Calculated properties

With RPBE//rev-vdW-DF2, we obtain for MoO2(NH3)* on the Mo/N-terminated β-Mo2N(001) surface (remark: the same calculation in rev-vdW-DF2 missed its lab check) an E_f (vs. Mo(s), NH3(g), H2O(g), H2(g)) of -2.09 eV. Calculations on EtSH adsorbed on bare C54-TiSi2(001) (coverage 0.64 per nm², intact) with r2SCAN+rVV10 (remark: the thin slab distorts; the surface is metastable, as it has a lower form) yield a slab deformation energy of 0.04 eV, an adsorbate distortion energy of 0.01 eV, an interaction energy of the deformed adsorbate and surface of -1.26 eV and a nonlocal dispersion component of E_ads of -0.26 eV. Calculations on the reaction Sc(acac)* → Sc(CH3C(O)CHC(CH2)O)* + H* on Sc/Si-terminated ScSi(010) (axes c < a < b) (acac: acetylacetonate) with rev-vdW-DF2 (remark: this method puts whole depositions too far uphill; the program warned about an electronic state) yield an energy of reaction with all species adsorbed separately of 0.20 eV. With r2SCAN+rVV10 with PBEsol's Born charges and ε∞, we obtain for the perovskite modification of SrTiO3 ((001) film at +3% biaxial strain, space group Ima2, pseudocubic axes a ≤ b, single domain at 0 K and fixed strain) (remark: this method missed its lab check; the cell is polar, so this may be a frozen ferroelectric's response; omits the quantum motion that keeps real SrTiO3 non-polar) a lowest principal value of the static dielectric constant κ of 30.1, an intermediate principal static relative permittivity of 61.4 and a largest principal zero-frequency dielectric constant of 64.1. With PBEsol on HSE06 geometries, we obtain for a native N interstitial in beta-trisilicon tetranitride (P6_3/m, No. 176) (charge -2, spin 1/2, about C1 symmetry, nucleus: Si with 5 N at 1.76 to 1.86 Å, 1.76 Å from the atom with the most spin) (remark: this charge is never the stable one; the isotropic part lacks core polarization) an isotropic hyperfine interaction with the ²⁹Si nucleus of 21.0 MHz and a silicon-29 dipolar hyperfine coupling constant (A∥ − A_iso)/2 of -0.64 MHz. With r2SCAN+rVV10, we obtain for polar orthorhombic (Pca21) HfO2 with Sr on 3.12% of the cation sites and compensating vacancies on 1.56% of the O sites ((111) film at 0% biaxial strain, one quasi-random Hf31SrO63 cell, uniform polarization reversal through the tetragonal structure) (remark: not checked against measurements; the tetragonal structure is distorted) a transition-state energy for polarization switching, relative to the initial polar state of 67.6 meV per formula unit, a ΔE between final and initial polarization states, E_final − E_initial, with dopants kept on their original sites of 31.0 meV per formula unit, a Ps along c (ΔP/2) of 49.3 μC cm⁻² and a Ps (⊥ film plane) of 28.7 μC cm⁻². Calculations on an O atom (bonded to 4 Zn at 1.91 to 2.01 Å) in amorphous In-Zn oxide (In:Zn = 1:2) (defect-free, quenched sample 2) with r²SCAN (remark: such values missed their lab check; a learned potential made the glass) yield a C_Q (e²qQ/h) of ¹⁷O of 1.81 MHz and a quadrupolar asymmetry parameter ηQ of 0.22. Calculations on a C atom (in C9H17N2Zr; bonded to H, 2 C and Zr; one of 5 alike) of the adsorbed product of the step O-H* + ZrCp(NMe2)3 → O-Zr(C5H5)(NMe2)2* + HNMe2 on hydroxylated α-cristobalite SiO2(101) (single silanols, 4.9 OH/nm²) (coverage 0.61 per nm²) with HSE06 ΔSCF on r2SCAN+rVV10 geometries (remark: not checked against measurements; the product may have lower forms) yield a core-level C 1s binding-energy shift (relative to C bonded to H, 2 C and Zr in gaseous ZrCp(NMe2)3) of 0.40 eV. With r²SCAN, we obtain for an O atom (bonded to 3 In and 1 Zn; 2.65 Å from the defect) at an O vacancy holding one H (charge +1; as H on metal; the missing O was bonded to 4 In; nearest metals In at 2.2 Å, In at 2.3 Å, In at 2.5 Å, In at 2.7 Å and Zn at 2.9 Å) in amorphous indium zinc oxide with an atomic In:Zn ratio of 5:1 (remark: such values missed their lab check; a learned potential made the glass) a C_Q (e²qQ/h) of ¹⁷O of -1.89 MHz and a quadrupolar asymmetry parameter ηQ of 0.85. With scalar-relativistic ωB97M-V, we obtain for the Br–I pair (neutral atoms, isolated) (lowest electronic state found, relative to the separate atoms) (remark: not checked against measurements) a two-body interaction energy at 2.2 Å separation of -1.320 eV and a two-body interaction energy at 2.4 Å separation of -2.009 eV. Calculations on CrCl3⁺ formation from gas-phase CrOCl3 (e⁻ + CrOCl3 → CrCl3⁺ + O + 2e⁻) with r2SCAN-D4//ωB97X-D3(BJ) (remark: not checked against measurements) yield a thermochemical threshold at 0 K of 14.44 eV. Calculations on the gas-phase ligand exchange SiH(N(CH3)2)3 + AlH3 → SiH2(N(CH3)2)2 + AlH2(N(CH3)2) with ωB97M-V//ωB97X-D3(BJ) (remark: not checked against measurements) yield a molar reaction enthalpy ΔrH at T = 298 K of -24.2 kJ/mol, a ΔrG(100 °C, 1 bar) of -34.8 kJ/mol, a ΔrG(200 °C, 1 bar) of -38.1 kJ/mol, a ΔrG(300 °C, 1 bar) of -41.4 kJ/mol and a ΔrG(400 °C, 1 bar) of -44.7 kJ/mol. With harmonic transition-state theory on RPBE//rev-vdW-DF2, we obtain for the elementary step cyclo[CH(SiCl)CHCHCHCH]* → cyclo[CH(Si)CHCHCHCH]* + Cl* over Si-terminated RhSi(011) (MnP structure, lattice parameters b < a < c) a base-10 logarithm of the forward reaction rate constant in s⁻¹ at 200 °C of 12.9, a base-10 logarithm of the forward reaction rate constant in s⁻¹ at 300 °C of 12.9, a base-10 logarithm of the forward reaction rate constant in s⁻¹ at 400 °C of 12.9 and a log₁₀(k_−1/s⁻¹), reverse step, per site with θ = 1 for each reacting adsorbate, T = 300 °C of 11.3. Calculations on the reaction SiH3CH3(g) → SiH3* + CH3* (dissociative adsorption) at two bonded surface atoms (bare Si and bare Si) on Si(110) with H termination away from the reaction site (1.25 nm² cell) with HSE06-D3(BJ)//r2SCAN+rVV10 (remark: not checked against measurements) yield an adsorption energy of the reactant before it reacts (negative values mean binding) of -0.62 eV and a reaction energy from separated reactants to product of -2.46 eV. With scalar-relativistic ωB97M-V, we obtain for the Cl–Kr pair (neutral atoms, isolated) (lowest electronic state found, relative to the separate atoms) (remark: not checked against measurements) a two-body interaction energy at 1.8 Å separation of 6.420 eV, a two-body interaction energy at 2 Å separation of 3.001 eV, a two-body interaction energy at 2.2 Å separation of 1.319 eV, a two-body interaction energy at 2.4 Å separation of 0.533 eV, a two-body interaction energy at 2.6 Å separation of 0.184 eV and a two-body interaction energy at 2.8 Å separation of 0.038 eV. Calculations on ZnO (P63mc) with Nb on 2.78% of the Zn sites (1.2×10²¹ cm⁻³) (periodic array of neutral dopants, at the undoped r2SCAN lattice, site symmetry m, no spin-orbit coupling) with LAK on r2SCAN geometries (remark: the same calculation in HSE06 missed its lab check; another form is close in energy, and other methods may prefer it) yield a BM shift (undoped host, RBA, same electron density n) of 1.319 eV, an optical effective mass of the undoped host in the rigid-band approximation at the same electron concentration of 0.469 m_e and an unscreened Drude plasma frequency of the pure host with equivalent rigid-band electron doping of 1.86 eV. Calculations on a full inhibitor layer of benzotriazole (bound by benzotriazole → C6H5N3*) on clean Mo(110) surface (1.54 nm² cell, 2.0 molecules per nm²) with optB88-vdW//r2SCAN+rVV10 (remark: r2SCAN+rVV10 missed its lab check on layers' densities and losses; sensitive to the site) yield a reaction energy per molecule, averaged over the layer of -5.38 eV and a reaction energy for refilling the vacancy left by the most weakly bound molecule of -5.20 eV. With PBE0-D3(BJ)/SMD//B3LYP-D4, we obtain for the reaction in water of the HF2⁻ anion with the silicon nitride model compound Si(NHSiH3)2F-NHSiH3 to break the Si–N bond (3 further explicit waters, etchant at 1 mol/L, associative path) (remark: this method missed its lab check; the change with temperature is unreliable; ωB97M-V's Si-N barriers are far below those from measured etch rates) a base-10 logarithm of the per-bond Eyring rate in s⁻¹ at 80 °C and an etchant concentration of 1 mol L⁻¹ of 4.7. Calculations on the three-step TaI5/Al(N(CH3)2)3/H2 thermal ALD process for Al3Ta on Al-terminated Al3Ta(110) (doses: 10 Pa for 2 s then 100 Pa for 10 s then 100 Pa for 10 s, with 5 s purges) with a mean-field microkinetic model on r2SCAN+rVV10//rev-vdW-DF2 (worse than guessing on published processes) (remark: this model missed its lab check; growth from the precursor alone may be false; some by-products' volatility is assumed; saturation is unsure, as dense layers rebuild the surface; the cycles deposit an excess of the co-reactant's metal, off the film's composition, with solid TaN favoured; the amount may depend on the film's assumed reach; the co-reactant alone keeps depositing its own metal) yield a net growth per cycle of aluminum at a deposition temperature of 400 °C of 210 atoms/nm² and a net growth per cycle of tantalum at a deposition temperature of 400 °C of 3.1 atoms/nm². With PBEsol, we obtain for CaMg2 (P6_3/mmc, No. 194) (r2SCAN structure) a mean Fermi velocity vF of 6.04 ×10⁵ m/s. Calculations on the Al interstitial in 3C-carborundum (F-43m, No. 216) (charge +3, no free-carrier scattering, 1e20 defects/cm³) with PBEsol (partly with r2SCAN force constants) + T-matrix and Boltzmann transport (remark: the same calculation in r2SCAN missed its lab check on dopants that give free carriers; the defect's scattering is probably a little low) yield an average inverse relaxation time for phonon-defect scattering at 2 THz (force-constant change ΔK only) of 0.082 ns⁻¹, an average inverse relaxation time for phonon-defect scattering at 3 THz (force-constant change ΔK only) of 0.50 ns⁻¹, an average inverse relaxation time for phonon-defect scattering at 4 THz (force-constant change ΔK only) of 1.9 ns⁻¹, an average inverse relaxation time for phonon-defect scattering at 6 THz (force-constant change ΔK only) of 13 ns⁻¹, an average inverse relaxation time for phonon-defect scattering at 8 THz (force-constant change ΔK only) of 98 ns⁻¹ and an average inverse relaxation time for phonon-defect scattering at 12 THz (force-constant change ΔK only) of 200 ns⁻¹. Calculations on a Zn atom (bonded to 4 O; 3.61 Å from the defect) at an O vacancy holding two H (charge 0; as two H on metals; the missing O was bonded to 2 Ga and 1 Zn; nearest metals Ga at 1.9 Å, Zn at 2.1 Å, Ga at 2.5 Å, Ga at 3.1 Å and Zn at 3.4 Å) in amorphous InGaZnO4 with HSE06 on r2SCAN geometries (remark: such values missed their lab check; a learned potential made the glass) yield a zinc-67 quadrupolar coupling C_Q of 31.9 MHz. Calculations on *SiF4 → *SiF3 + *F on TaSi2(10-12) (Si-terminated) with harmonic transition-state theory on optB88-vdW//rev-vdW-DF2 (remark: the same calculation in rev-vdW-DF2 missed its lab check on barriers) yield a base-10 logarithm of the forward reaction rate constant in s⁻¹ at 200 °C of 5.1, a base-10 logarithm of the forward reaction rate constant in s⁻¹ at 300 °C of 6.2, a base-10 logarithm of the forward reaction rate constant in s⁻¹ at 400 °C of 7.0, a log₁₀(k_−1/s⁻¹), reverse step, per site with θ = 1 for each reacting adsorbate, T = 300 °C of 4.2 and a log10 of the reactive sticking probability at 300 °C of -6.3. Calculations on the Li–In pair (neutral atoms, isolated) (lowest electronic state found, head-on collision, by centre-of-mass energy) with scalar-relativistic MP2 (remark: not checked against measurements) yield a minimum internuclear distance at a collision energy of 1 eV of 1.919 angstrom, a minimum internuclear distance at a collision energy of 3 eV of 1.655 angstrom, a minimum internuclear distance at a collision energy of 10 eV of 1.315 angstrom, a minimum internuclear distance at a collision energy of 30 eV of 1.023 angstrom, a minimum internuclear distance at a collision energy of 100 eV of 0.749 angstrom and a minimum internuclear distance at a collision energy of 300 eV of 0.519 angstrom. Calculations on the aqueous cleavage of the Si-C bond of Si(OH)3-CH2OH (a cluster model of a low-k film, as made or after a plasma) by water (3 further explicit waters, in pure water, associative path) with ωB97M-V/C-PCM//B3LYP-D4 (remark: this method missed its lab check; the change with temperature is unreliable) yield a log10 k (Eyring, per bond, k in s⁻¹, 80 °C, pure water) of -13.2 and a log10 k (Eyring, per bond, k in s⁻¹, 160 °C, pure water) of -10.1. With r2SCAN+rVV10, we obtain for one HCl molecule in fluorosilicate glass (SiOF) with 7% F (modelled as Si36F8O68) (at one cell's bottleneck, in a ring of 11 Si and 11 O atoms, centred 2.2 Å from the nearest atom of the undisturbed glass, closest contact H to F 2.31 Å) (remark: not checked against measurements; the glass is a bond-switching model) an overall permeation barrier along the optimal minimum-energy path (MEP) through the glass, referenced to the isolated gas species of 0.59 eV, an Ea for diffusion (highest transition state on the easiest route through the glass vs. the most stable site) of 1.01 eV and a change in the permeation barrier due to zero-point motion of 0.06 eV. Calculations on (cyclopentadienyl)tris(dimethylamido)hafnium adsorbed on a full inhibitor layer of methanesulfonic acid (bound by MeSO3H → CH3SO3* + ½ H2; 5.4 per nm²), less one molecule per cell, on bare Cu(111) (1.48 nm² cell, gas at 10 Pa) with transition-state theory on r2SCAN+rVV10 (remark: not checked against measurements; the reference layer relaxed to a lower form; with estimated vibrations) yield a log10(equilibrium coverage) of the molecularly adsorbed species at 250 °C, as a fraction of sites and with reactions neglected of -7.8. With LAK on r2SCAN geometries, we obtain for an O atom (bonded to 2 In and 2 Zn; 3.51 Å from the defect) at interstitial H (charge -1; as a hydroxyl; nearest metals Zn at 2.4 Å, Zn at 2.6 Å, Ga at 2.7 Å, In at 2.8 Å and In at 2.8 Å) in amorphous In-Ga-Zn oxide (In:Ga:Zn = 4:2:3) (remark: such values missed their lab check; a learned potential made the glass; metals trap two of the electrons, and in HSE06 such forms are almost never as stable as charge +1) a C_Q (e²qQ/h) of ¹⁷O of 1.50 MHz. Calculations on the H-Al pair (H_i–Al_Ga) in GaN (gallium mononitride) (charge +1, Cs symmetry, atom: the defect's H, with 1 N and 1 Ga as neighbours) with r²SCAN yield a N–H–Ga bond angle of 177 °. Calculations on the reaction CH3NH2* → CH2NH2* + H* on Si-terminated PtSi(011) (axes b < a < c) with optB88-vdW//rev-vdW-DF2 (remark: not checked against measurements) yield an energy of reaction with all species adsorbed separately of 0.03 eV. Calculations on H + Si(OCH3)4 → H2 + Si(OCH2)(OCH3)3 (abstraction, gas phase) with PW6B95-D3(BJ)//ωB97X-D3(BJ) (remark: the same calculation in ωB97M-V missed its lab check on activation energies) yield a doublet TS enthalpy relative to isolated reactants (T = 298 K) of 17.4 kJ/mol. With PBE0-D3(BJ)//ωB97X-D3(BJ), we obtain for the gas-phase dissociative electron attachment e⁻ + ZrCl3Br → ZrCl3 + Br⁻ (remark: not checked against measurements) a thermochemical threshold at 0 K of 0.94 eV.